[DFT (r2SCAN)] Mg3Ag2Ga (space group P4/mmm): bare conduction-electron plasma energy Ep = 7.80 eV, minimum unscreened ħω_p over polarizations = 7.38 eV, lowest volume plasmon energy Ep = 10.15 eV, negative of the ratio of the real to the imaginary part of the permittivity at 633 nm = 1.7, solar absorptivity of the opaque material = 17 %, fraction of daylight transmitted by a 10-nm-thick film = 21 %